Computed values

- MnFePtNi5 (P4/mmm), -1.5% biaxial strain in the (100) plane: MACE-MPA-0 (machine-learned potential) energy relative to the unstrained cell 4.880 meV/atom, mean in-plane stress, positive in tension -4.497 GPa
- rhombohedral Al2Hf5C3 (R-3m, No. 166), +0.5% (0001) biaxial strain: PET-OMAD-S (machine-learned potential) energy relative to the unstrained cell 0.754 meV/atom, mean in-plane stress, positive in tension 1.541 GPa